Calculated properties

Task: estimate the DFT (r2SCAN) result for B at the Si position (site 6 of 9) in GeSi₉ (Cm) (5.56% B).
Answer: lattice parameter a 12.60 Å, b lattice parameter 3.796 Å, unit cell dimension c 9.331 Å, average nearest-neighbor distance at the 4-coordinate dopant site 2.065 Å and ΔV/V (per-atom volumes) -4.543 %

Q: What does DFT (PBEsol) give for Li at the Zn position (site 2 of 3) in Zn₃HgMg₂S₆ (P3m1) (1 in 9)?
A: The lattice parameter a is 3.904 Å, the unit cell dimension c is 19.35 Å, the average nearest-neighbor distance at the 4-coordinate dopant site is 2.410 Å and the ΔV/V (per-atom volumes) is -0.078 %.

Q: What does DFT (PBE) give for AlGa₅N₆ (Cm)?
A: The lattice parameter a is 16.64 Å, the b lattice parameter is 3.203 Å and the unit cell dimension c is 5.211 Å.

Task: estimate the DFT (PBEsol) result for N at the O position in rutile-type silica (under +1% of biaxial strain in the (001) plane, 12.5% N).
Answer: lattice parameter a 4.236 Å, average nearest-neighbor distance at the 3-coordinate dopant site 1.813 Å and ΔV/V (per-atom volumes) 1.050 %

Task: estimate the DFT (PBE) result for LiSbSn₂O₆ (R3).
Answer: lattice parameter a 5.630 Å and unit cell dimension c 14.17 Å

Task: estimate the DFT (r2SCAN) result for Al₂PSb (R3m).
Answer: lattice parameter a 4.113 Å, unit cell dimension c 20.27 Å, ρ 3.467 g cm⁻³, mean nearest-neighbour (NN) spacing 2.452 Å and shortest interatomic distance 2.372 Å

Q: What does DFT (r2SCAN) give for In at the Ge position (site 2 of 2) in ZrHfGe₂O₈ (C2) (1 in 4)?
A: The lattice parameter a is 7.013 Å, the b lattice parameter is 10.54 Å, the unit cell dimension c is 4.963 Å, the average nearest-neighbor distance at the 4-coordinate dopant site is 2.034 Å and the ΔV/V (per-atom volumes) is 3.954 %.

Q: What does DFT (PBE) give for C substituting for N (site 2 of 3) in Hf5TiN6 (P-3m1) (16.7% C)?
A: The lattice parameter a is 3.196 Å, the unit cell dimension c is 15.58 Å, the average nearest-neighbor distance at the 6-coordinate dopant site is 2.218 Å and the ΔV/V (per-atom volumes) is 1.229 %.

Task: estimate the DFT (PBE) result for Fe at the Ni position in nickel oxide (I4/mmm) (under +2.4% of biaxial strain in the (001) plane, 12.5% Fe) (remark: not the ground state).
Answer: lattice parameter a 3.045 Å, unit cell dimension c 4.156 Å, average nearest-neighbor distance at the 6-coordinate dopant site 2.125 Å and ΔV/V (per-atom volumes) 1.116 %

Q: What does DFT (PBEsol) give for Al₃InN₄ (P3m1)?
A: The lattice parameter a is 3.207 Å, the unit cell dimension c is 10.46 Å, the ρ is 4.488 g cm⁻³, the mean nearest-neighbour (NN) spacing is 1.914 Å and the mean bond length at the In site for 4-fold coordination is 2.096 Å.

Experimentally, MgTiO3 (R-3) has a = 5.056, c = 13.902 Å (geikielite, powder, 298 K, average of database entries).
Q: What does DFT (PBEsol) give for geikielite (magnesium titanate)?
A: The lattice parameter a is 5.050 Å and the unit cell dimension c is 13.85 Å.

Task: estimate the DFT (PBEsol) result for lutetium niobate (I4₁/amd).
Answer: lattice parameter a 7.136 Å, unit cell dimension c 6.560 Å, ρ 6.599 g cm⁻³, mean nearest-neighbour (NN) spacing 1.903 Å and shortest interatomic distance 1.840 Å